Calculated properties

| crystal | symmetry | system | functional | remark | result |
|---|---|---|---|---|---|
| intermetallic TaNb₇ | P4/mmm, tetragonal | - | LDA | - | electronic density of states near the Fermi level (within about 0.2 eV) 1.555 states/eV per atom |
| intermetallic Ca₃Ag₂Ga | P4/mmm, tetragonal | - | AM05 | - | electronic density of states near the Fermi level (within about 0.2 eV) 0.611 states/eV per atom |
| intermetallic MoPt | Pmma, orthorhombic | (010)-plane biaxial strain: -0.8% | PBEsol | - | electronic density of states near the Fermi level (within about 0.2 eV) 0.750 states/eV per atom; average Fermi velocity 3.628 10⁵ m/s; energy relative to the unstrained structure 3.917 meV per atom; average in-plane normal stress (+ tensile, − compressive) -5.178 GPa |
| tantalum iridium boride (TaIr₂B₄) | Immm, orthorhombic | in the unit cell of TaCo₂B₄ | rVV10 | - | electronic density of states near the Fermi level (within about 0.2 eV) 0.159 states/eV per atom |
| intermetallic AlTiTa | P4/nmm, tetragonal | - | PBEsol | - | electronic density of states near the Fermi level (within about 0.2 eV) 0.974 states/eV per atom; polycrystalline shear modulus in the Voigt-Reuss-Hill approximation 56.76 GPa; polycrystalline Young's modulus (Hill) 149.4 GPa; stiffness matrix element C11 186.2 GPa; stiffness matrix element C12 94.51 GPa; stiffness matrix element C13 117.6 GPa |
| WNi3Ga2 | P4/mmm | - | AM05 | - | electronic density of states near the Fermi level (within about 0.2 eV) 0.602 states/eV per atom |
| indium telluride (In₃Te₄) | R3̄m, rhombohedral | ε_[11̄00] = +0.75%, uniaxial | r2SCAN+D3(BJ)-ATM+SOC | - | electronic density of states near the Fermi level (within about 0.2 eV) 0.204 states/eV per atom |
| indium telluride (In₂Te) | Cmcm, orthorhombic | - | r2SCAN+SOC | - | electronic density of states near the Fermi level (within about 0.2 eV) 0.354 states/eV per atom |
| intermetallic HfPdCu | I4mm, tetragonal | - | r2SCAN | - | electronic density of states near the Fermi level (within about 0.2 eV) 0.358 states/eV per atom; average Fermi velocity 5.356 10⁵ m/s; direction-averaged ω_p 4.441 eV; intraband plasma frequency ω_p (E ∥ ab) 4.681 eV; c-axis Drude plasma frequency 3.919 eV; ⟨ρλ⟩ (orientational average) 15.11 10⁻¹⁶ Ω m² |
| vanadium molybdenum nitride (VMo₃N₄) | P6̄m2, hexagonal | [0001], [11̄00] shear strain component = +2.4% | HSE06 | - | electronic density of states near the Fermi level (within about 0.2 eV) 0.286 states/eV per atom |
| L12 PdCu3 | Pm-3m | at 1.5 GPa | r2SCAN | - | electronic density of states near the Fermi level (within about 0.2 eV) 0.363 states/eV per atom; average Fermi velocity 7.336 10⁵ m/s |
| LaRu2Ga2C | P4/mmm | - | r2SCAN-L | - | electronic density of states near the Fermi level (within about 0.2 eV) 0.570 states/eV per atom |
| intermetallic Mg₄IrAuIn₂ | P6̄m2, hexagonal | - | r2SCAN | - | electronic density of states near the Fermi level (within about 0.2 eV) 0.344 states/eV per atom |
| VGeAs | I4mm, tetragonal | - | HSE06 | doubtful: the run may have ended in a false, metastable or unconverged electronic or spin state | electronic density of states near the Fermi level (within about 0.2 eV) 0.201 states/eV per atom; average Fermi velocity 3.197 10⁵ m/s |
| strontium calcium germanide (SrCa₃Ge₄) | Cm, monoclinic | ε_[100] = -1%, uniaxial | OFR2 | - | electronic density of states near the Fermi level (within about 0.2 eV) 0.387 states/eV per atom |
| zirconium tantalum silicide (ZrTaSi) | Imma, orthorhombic | - | PBEsol | - | electronic density of states near the Fermi level (within about 0.2 eV) 0.704 states/eV per atom; polycrystalline shear modulus in the Voigt-Reuss-Hill approximation 86.87 GPa; polycrystalline Young's modulus (Hill) 222.1 GPa; direction-averaged ω_p 4.111 eV; ⟨ρλ⟩ (orientational average) 12.76 10⁻¹⁶ Ω m²; Poisson's ratio (Hill) 0.278 |
| intermetallic Ru₄NiPdAl₄ | Amm2, orthorhombic | ε_[001] = -1.5%, uniaxial | HSE06 | - | electronic density of states near the Fermi level (within about 0.2 eV) 0.687 states/eV per atom; energy relative to the unstrained structure 1.992 meV per atom; longitudinal stress in uniaxial tension (+) or compression (−) -3.113 GPa |
| HgAl2 | Fm-3m | on the lattice of AuAl2 | PBEsol | - | electronic density of states near the Fermi level (within about 0.2 eV) 0.242 states/eV per atom; average Fermi velocity 9.063 10⁵ m/s |
| intermetallic Sr₂Ir | Fm3̄m, cubic | - | LDA | - | electronic density of states near the Fermi level (within about 0.2 eV) 0.855 states/eV per atom; average Fermi velocity 3.700 10⁵ m/s; polycrystalline shear modulus in the Voigt-Reuss-Hill approximation 18.99 GPa; polycrystalline Young's modulus (Hill) 50.30 GPa; stiffness matrix element C11 100.3 GPa; stiffness matrix element C12 21.50 GPa |
| D03 YMg₃ | - | - | HSE06 | doubtful: the k-mesh, or the interpolation on it, may be too coarse | electronic density of states near the Fermi level (within about 0.2 eV) 0.374 states/eV per atom; average Fermi velocity 7.898 10⁵ m/s |
| vanadium palladium silver sulfide (V₂PdAgS₄) | P3̄m1, trigonal | - | r2SCAN+SOC | - | electronic density of states near the Fermi level (within about 0.2 eV) 0.399 states/eV per atom |
| V2ZrS5Te | P3m1 | on the lattice of V2MoS5Te | r2SCAN+rVV10 | - | electronic density of states near the Fermi level (within about 0.2 eV) 0.332 states/eV per atom; spin polarisation of the electronic states near the Fermi level -44.05 %; maximum atom-resolved spin moment 0.947 Bohr magnetons |
| copper scandium oxide (CuSc₂O) | R3m, rhombohedral | (0001)-plane biaxial strain: +3% | r2SCAN | - | electronic density of states near the Fermi level (within about 0.2 eV) 0.645 states/eV per atom; average Fermi velocity 2.392 10⁵ m/s; energy relative to the unstrained structure 15.59 meV per atom; average in-plane normal stress (+ tensile, − compressive) 5.414 GPa |
| intermetallic TiNbMo₆ | P4/mmm, tetragonal | - | rev-vdW-DF2 | - | electronic density of states near the Fermi level (within about 0.2 eV) 0.608 states/eV per atom |
| intermetallic Ti₃Au₂ | I4/mmm, tetragonal | - | r2SCAN | - | electronic density of states near the Fermi level (within about 0.2 eV) 1.174 states/eV per atom |
| BaAgGa | P4/nmm | - | PBEsol+D3(BJ) | - | electronic density of states near the Fermi level (within about 0.2 eV) 0.826 states/eV per atom |
| intermetallic CaLa₂Li₃ | P4/mmm, tetragonal | - | PBEsol | - | electronic density of states near the Fermi level (within about 0.2 eV) 1.267 states/eV per atom; polycrystalline shear modulus in the Voigt-Reuss-Hill approximation 12.33 GPa; polycrystalline Young's modulus (Hill) 30.95 GPa; stiffness matrix element C11 30.68 GPa; stiffness matrix element C12 15.90 GPa; stiffness matrix element C13 16.83 GPa |
| V₄CN₃ | Pmm2, orthorhombic | - | mBEEF | - | electronic density of states near the Fermi level (within about 0.2 eV) 0.576 states/eV per atom |
| hafnium zirconium carbide (Hf₃ZrC₄) | Pmmm, orthorhombic | in the unit cell of Hf₃TaC₄ | LDA | - | electronic density of states near the Fermi level (within about 0.2 eV) 0.134 states/eV per atom |
| intermetallic BaAl | Imma, orthorhombic | - | N12 | - | electronic density of states near the Fermi level (within about 0.2 eV) 0.653 states/eV per atom; average Fermi velocity 4.763 10⁵ m/s |
| calcium ruthenium rhodium arsenide (CaRuRhAs₂) | I4̄m2, tetragonal | - | r2SCAN | - | electronic density of states near the Fermi level (within about 0.2 eV) 0.359 states/eV per atom; direction-averaged ω_p 4.011 eV; intraband plasma frequency ω_p (E ∥ ab) 3.946 eV; c-axis Drude plasma frequency 4.139 eV; ⟨ρλ⟩ (orientational average) 17.43 10⁻¹⁶ Ω m²; in-plane ρ_0 × λ (⊥ c) 18.19 10⁻¹⁶ Ω m² |
| intermetallic LaPt₂Al | R3̄m, rhombohedral | - | r2SCAN | - | electronic density of states near the Fermi level (within about 0.2 eV) 0.541 states/eV per atom; average Fermi velocity 5.430 10⁵ m/s; direction-averaged ω_p 5.311 eV; intraband plasma frequency ω_p (E ∥ ab) 5.774 eV; c-axis Drude plasma frequency 4.237 eV; ⟨ρλ⟩ (orientational average) 11.70 10⁻¹⁶ Ω m² |